Computed values

With HSE06 on r2SCAN geometries, we obtain for an O atom (bonded to 4 In; 3.65 Å from the defect) at interstitial H (charge +1; as a hydroxyl; nearest metals Zn at 2.4 Å, In at 2.7 Å, In at 2.9 Å, Zn at 2.9 Å and In at 2.9 Å) in glassy InGaZnO4 (remark: such values missed their lab check; a learned potential made the glass; includes a lasting rearrangement of the glass; the sign means little, as η is near 1) a ¹⁷O C_Q of 2.69 MHz.